{"formula": "GeSe", "sg": "P63mc", "case": "at 2 GPa", "xc": "PBEsol", "remark": "doubtful: the gap is so narrow that the bands may be inverted", "hole mass (harmonic mean over directions) [m_e]": 0.155}
{"formula": "Cs2Tl2Br3Cl3", "sg": "Fmm2", "case": "-1.6% uniaxial strain along [010]", "xc": "PBEsol", "remark": "doubtful: the gap is so narrow that the bands may be inverted", "hole mass (harmonic mean over directions) [m_e]": 0.441}
{"formula": "potassium sodium silver selenide (K2Na3Ag3Se4)", "sg": "Cm, monoclinic", "case": "biaxial ε_∥ = +2%, (001) plane", "xc": "PBEsol", "remark": "doubtful", "hole mass (harmonic mean over directions) [m_e]": 0.815}
{"formula": "hafnium zirconium tin selenide (HfZrSn2Se8)", "sg": "C2, monoclinic", "case": "biaxial ε_∥ = -3%, (010) plane", "xc": "r2SCAN", "remark": "doubtful", "hole mass (harmonic mean over directions) [m_e]": 0.703}
{"formula": "Cd3O5Si", "sg": "P4/nmm, tetragonal", "xc": "PBEsol", "remark": "doubtful", "hole mass (harmonic mean over directions) [m_e]": 1.109}
{"formula": "hafnium zirconium oxide (HfZrO4)", "sg": "R-3m, rhombohedral", "xc": "PBEsol", "hole mass (harmonic mean over directions) [m_e]": 0.700}
{"formula": "CsCl-type CsI", "xc": "PBE", "hole mass (harmonic mean over directions) [m_e]": 1.001}
{"formula": "yttrium aluminum gallium nitride (YAlGa2N4)", "sg": "I-4, tetragonal", "case": "-0.8% [001] uniaxial strain", "xc": "optB88-vdW", "hole mass (harmonic mean over directions) [m_e]": 1.730}
{"formula": "Ba2NiWO6", "sg": "Fm-3m", "xc": "mBJ", "remark": "doubtful", "hole mass (harmonic mean over directions) [m_e]": 0.792}
{"formula": "K2MnF4", "sg": "I4/mmm", "xc": "LDA", "remark": "doubtful", "hole mass (harmonic mean over directions) [m_e]": 6.215}
{"formula": "CdGeO2", "sg": "P4mm, tetragonal", "case": "at p = 1 GPa", "xc": "rev-vdW-DF2", "remark": "doubtful: it relaxed to a cell whose proportions differ from the given one's by over 8%", "hole mass (harmonic mean over directions) [m_e]": 1.107}
{"formula": "potassium niobium oxide (KNbO3)", "sg": "Pm-3m, cubic", "xc": "r2SCAN", "remark": "doubtful", "hole mass (harmonic mean over directions) [m_e]": 1.503}
{"formula": "cadmium sulfide (CdS)", "sg": "P63mc, hexagonal", "xc": "PBE", "hole mass (harmonic mean over directions) [m_e]": 0.318, "measured": "CdS (wurtzite, P63mc): hole mass = 0.8 m_e"}
{"formula": "AsLiSe2", "sg": "R-3m, rhombohedral", "xc": "PBEsol", "remark": "doubtful", "hole mass (harmonic mean over directions) [m_e]": 0.304}
{"formula": "YScIn4N6", "sg": "Cm", "xc": "mBJ", "remark": "doubtful", "hole mass (harmonic mean over directions) [m_e]": 2.109}
{"formula": "AlB4N5", "sg": "R3m, rhombohedral", "case": "under biaxial strain of +2% in the (10-10) plane, other dimensions fixed", "xc": "PBEsol", "hole mass (harmonic mean over directions) [m_e]": 0.931, "energy relative to the unstrained cell [meV/atom]": 13.64, "mean in-plane stress, positive in tension [GPa]": 15.93}
{"formula": "Br2Cs4I3Rb", "sg": "P4/mmm, tetragonal", "xc": "PBEsol", "hole mass (harmonic mean over directions) [m_e]": 1.108}
{"formula": "BeBrCl", "sg": "Ima2, orthorhombic", "case": "uniaxially strained by +2% along [001], zero transverse strain", "xc": "GLLB-SC", "remark": "doubtful", "hole mass (harmonic mean over directions) [m_e]": 3.969}
{"formula": "cubic AsB", "sg": "F-43m, cubic", "xc": "GFN1-xTB (tight binding)", "hole mass (harmonic mean over directions) [m_e]": 0.203}
{"formula": "bismuth sulfide (Bi2S3)", "case": "two-dimensional structure, uniaxial ε = +3% along the shortest lattice translation", "xc": "LDA", "remark": "doubtful", "hole mass (harmonic mean over directions) [m_e]": 0.675}
{"formula": "MgZnO2", "sg": "Cm", "xc": "PBEsol", "hole mass (harmonic mean over directions) [m_e]": 0.843}
{"formula": "GeN4Si2", "sg": "P21/m, monoclinic", "case": "biaxial ε_∥ = +1.5%, (001) plane", "xc": "GFN1-xTB (tight binding)", "hole mass (harmonic mean over directions) [m_e]": 2.087, "energy relative to the unstrained cell [meV/atom]": 4.938, "mean in-plane stress, positive in tension [GPa]": 4.412}
{"formula": "barium titanium tin oxide (Ba2TiSnO6)", "sg": "Amm2, orthorhombic", "xc": "PBEsol", "remark": "doubtful", "hole mass (harmonic mean over directions) [m_e]": 1.074}
{"formula": "GeO6SiZr", "sg": "P2, monoclinic", "case": "at p = 5 GPa", "xc": "r2SCAN", "remark": "doubtful", "hole mass (harmonic mean over directions) [m_e]": 2.668}
{"formula": "KLiNb2O6", "sg": "R32", "case": "at 4 GPa", "xc": "LDA", "hole mass (harmonic mean over directions) [m_e]": 1.877}
{"formula": "scandium gallium aluminum oxide (ScGa2AlO6)", "sg": "R3, rhombohedral", "case": "biaxial ε_∥ = -2.25%, (0001) plane", "xc": "PBE", "hole mass (harmonic mean over directions) [m_e]": 2.041}
{"formula": "indium gallium oxide (InGaO3)", "sg": "P63/mmc, hexagonal", "case": "biaxial ε_∥ = +0.8%, (0001) plane", "xc": "LDA", "hole mass (harmonic mean over directions) [m_e]": 1.532, "energy relative to the unstrained cell [meV/atom]": 1.425, "mean in-plane stress, positive in tension [GPa]": 2.502}
{"formula": "Ga2SSe", "sg": "P63mc, hexagonal", "case": "biaxial ε_∥ = -1.5%, (0001) plane", "xc": "r²SCAN+D4", "hole mass (harmonic mean over directions) [m_e]": 0.435, "energy relative to the unstrained cell [meV/atom]": 4.787, "mean in-plane stress, positive in tension [GPa]": -2.266}
{"formula": "S3Sb2", "case": "two-dimensional structure", "xc": "PBEsol", "hole mass (harmonic mean over directions) [m_e]": 2.034}
{"formula": "tin fluoride (SnF4)", "sg": "I4/mmm, tetragonal", "case": "at p = 2 GPa", "xc": "MS2", "remark": "doubtful", "hole mass (harmonic mean over directions) [m_e]": 3.036}
{"formula": "magnesium cadmium zinc oxide (Mg2CdZn2O5)", "sg": "R3m, rhombohedral", "case": "+3% [0001] uniaxial strain", "xc": "PBEsol", "hole mass (harmonic mean over directions) [m_e]": 0.660, "energy relative to the unstrained cell [meV/atom]": 6.129, "uniaxial stress, positive in tension [GPa]": 5.419}
{"formula": "tin zinc selenide (SnZnSe2)", "case": "two-dimensional structure", "xc": "r2SCAN", "hole mass (harmonic mean over directions) [m_e]": 0.255}